1. bulk TiO2 in P42/mnm, etch reaction TiO2(s) + 4 Hhfac(g) → Ti(hfac)4(g) + 2 H2O(g): HSE06-D3(BJ)//r²SCAN+rVV10 (remark: only r2SCAN+rVV10 has a lab check's verdict) overall reaction energy per atom removed 0.62 eV
2. adsorbate-free Ru(0001), C atom (bonded to 3 H and C) of intact adsorbed SiMe3(OEt), θ = 0.99 nm⁻²: r²SCAN+rVV10 (remark: at best metastable, as a reacted form is lower) shortest C–H bond length 1.09 Å, longest C-H bond distance 1.10 Å, length of the C–C bond 1.50 Å, height z (z = 0 at the top heavy atom of the adsorbate-free surface) 3.3 Å
3. pseudomorphic Ir film on the bare Ti-terminated TiN(111) surface: RPBE (remark: the same calculation in r2SCAN+rVV10 missed its lab check on wetting; the slab's magnetism may be an artefact) ΔE_f (ML 1) per atom vs. unstrained bulk metal, negative for wetting -0.89 eV, energy per atom to add ML 2, referenced to strain-free bulk metal 0.97 eV, energy per atom to add ML 3, referenced to strain-free bulk metal 0.27 eV, Δγ = (E_ML/sub − E_sub − N E_bulk)/A -1.84 J m-2, −E_ads per atom for the first monolayer, relative to free atoms (positive = bound) 7.42 eV
4. H-decorated In vacancy near the interface of amorphous HfO2 on amorphous In2O3, 3.0 Å into the a-In2O3 from interface 1: HSE (remark: one site in one model; its depth differs with its charge) total spin magnetic moment (q = +2) 2 μB, nearest-neighbor distance of the H atom, to O, charge state +2 0.967 Å, IAO atomic charge of H for the defect in charge state +2 0.37 e, peak single-atom spin from Hirshfeld population analysis, on O, in the +2 charge state 0.97 μB
5. tetragonal tungsten disilicide (WSi2) in I4/mmm, No. 139, Pt_i diffusion: optB86b-vdW on r²SCAN geometries (remark: not checked against measurements) migration barrier within the (001) plane 3.47 eV, E_m (3D), upper bound 3.88 eV
6. encounter complex in the gas-phase protolytic reaction of SiHCl3 with HN(CH3)2 yielding SiHCl2N(CH3)2 and HCl, spin singlet: ωB97X-D3(BJ) r(Si–Cl) of the scissile bond 2.07 Å, Mayer bond index of the Si-Cl bond that the reaction cleaves 1.09, r(H–N) of the scissile bond 1.02 Å, Mayer bond index of the H-N bond that the reaction cleaves 0.94, d(Si–N) for the bond formed by the reaction 2.17 Å, Si-N Mayer bond order (bond formed by the reaction) 0.49
7. diamond cubic silicon, substitutional vanadium impurity, defect charge -1, spin moment 2 μ_B, concentration 1·10²⁰ cm⁻³, neglecting scattering by free electrons and holes: r²SCAN + T-matrix and Boltzmann transport (remark: this method missed its lab check on dopants that give free carriers; leaves out scattering by the defect's spin or reorientation) lattice thermal conductivity κ_L at 200 K 127 W/(m·K), lattice thermal conductivity κ_L at 400 K 65.9 W/(m·K), lattice thermal conductivity κ_L at 600 K 45.7 W/(m·K)
8. gas-phase reaction ZrCl3 → ZrCl2 + Cl: CCSD(T)//PBE0-D3(BJ) (remark: not checked against measurements; a ground state's spin is unsure) bond strength as the dissociation enthalpy at T = 298 K 510.2 kJ/mol
9. gas-phase dissociative ionization e⁻ + CoCp(CNMe) → Co(CNMe) + Cp⁺ + 2 e⁻, CNMe: methyl isocyanide: B2GP-PLYP-D3(BJ)//ωB97X-D3(BJ) (remark: not checked against measurements) thermochemical reaction threshold ΔE(0 K) 12.26 eV
10. clean molybdenum (110) surface, HfCl4 adsorbed on a full inhibitor layer of ethanol (bound by EtOH → C2H5O* + ½ H2; 5.9 per nm²), 1.54 nm² of surface per supercell: optB88-vdW//r²SCAN+rVV10 (remark: not checked against measurements) ΔE_ads for the molecularly adsorbed state (negative = stable) -0.59 eV
11. amorphous SiO2 surface with an OH density of 4.1 nm⁻², reaction O-H* + O-Ru(EtCp)* → (O)2Ru* + EtCpH (later ligand exchange; following O-H* + Ru(EtCp)(dmpd) → O-Ru(EtCp)* + Hdmpd; the grafted Ru is bonded to one O and one OH of the surface; dmpd = 2,4-dimethylpentadienyl), slab model with a 1.45 nm² lateral cell: ωB97M-V//r²SCAN+rVV10 (remark: not checked against measurements; may be largely strain; one patch of a glass that a learned potential made) ΔE to the non-interacting products (reaction energy) 3.93 eV, reaction energy with products still adsorbed 0.96 eV, product desorption energy 2.98 eV
12. zero-bias MIM junction of FE Hf0.5Zr0.5O2(001) (Pca2_1) with W(110) on both sides, single-domain ordered alloy film of 8 cation planes, atomically sharp contacts to bcc tungsten strained to match it, P with respect to cubic fluorite, 1/2 additional hydrogen per outermost cation at the upper contact, polarized toward the lower contact: TASK on r²SCAN+rVV10 geometries (remark: not checked against measurements) out-of-plane internal field E_int in the film (positive if parallel to the polarization) 0.5 MV/cm
13. rhombohedral barium titanate in R3m, No. 160, Cu_i center: DD-RSH-CAM (remark: a lower state may be missing; this method missed its lab check on levels) ZPL energy for hole capture by the +1 charge state 3.83 eV, relaxation energy for hole capture in charge state +1 1.54 eV, mean energy of the phonons coupled to hole capture by a centre of charge +1 62 meV, Huang–Rhys factor (lower bound) for hole capture in the +1 charge state 24.7, classical activation energy for non-radiative capture of a hole by the defect with charge +1 0.85 eV, emission peak energy for radiative hole capture in charge state +1 2.29 eV
14. bare, unpassivated (001) surface of the C54 polymorph of TiSi2, Cl atom (in Cl2Si2; bonded to Si; one of 2 alike) of reacted Si2Cl6 (split into Cl2Si2 (on Si and Ti), 3 × Cl (on Ti) and Cl (on Si and Ti)), θ = 0.64 nm⁻²: PBEsol ΔSCF on r²SCAN+rVV10 geometries (remark: its lab check passed, but had no case like this; the thin slab distorts; the surface is metastable, as it has a lower form; other products may be lower) chlorine 2p3/2 electron binding energy below the Fermi level after calibration against a single experimental peak 198.83 eV
15. OSiO_ad → SiO_ad + O_ad on RhSi(011) (MnP-type, Si-terminated, axes b < a < c): r²SCAN+rVV10//rev-vdW-DF2 (remark: the same calculation in rev-vdW-DF2 missed its lab check) E_TS − E_IS, with the adsorbed reactant as initial state 1.55 eV
16. amorphous HfO2 surface with an OH density of 6.7 nm⁻², reaction [C4H9S]* + Hf(MeCp)2Me(OMe) → Me* + [C4H9S]Hf(MeCp)2(OMe) (Hf(MeCp)2Me(OMe) = methoxo(methyl)bis(methylcyclopentadienyl)hafnium) at a full inhibitor layer of butanethiol (bound by BuSH + OH* → C4H9S* + H2O; 3.3 per nm²), 1.19 nm² periodic slab, gas held at 10 Pa: transition-state theory on HSE06-D3(BJ)//r²SCAN+rVV10 (remark: not checked against measurements; one patch of a glass that a learned potential made; with estimated vibrations) lg(r_net / s⁻¹) per site, competing pathways excluded, T = 150 °C -12.1, lg(r_net / s⁻¹) per site, competing pathways excluded, T = 250 °C -10.7, lg(r_net / s⁻¹) per site, competing pathways excluded, T = 350 °C -9.6